Calculated properties

second transition state in the aqueous cleavage of the Ga-O bond of GaCl<sub>2</sub>(H<sub>2</sub>O)-OGa(OH)<sub>2</sub>(H<sub>2</sub>O) (a cluster model of Ga<sub>2</sub>O<sub>3</sub>) by H<sub>2</sub>O<sub>2</sub> (keeping its O-O bond), 3 further explicit waters, etchant at 1 mol/L, a path on which the metal first binds the new group; at this point: Ga-O breaks by B3LYP-D4/C-PCM => Ga–O_LG distance (LG: leaving group) 2.562 Å, imaginary frequency (absolute value) 68 cm-1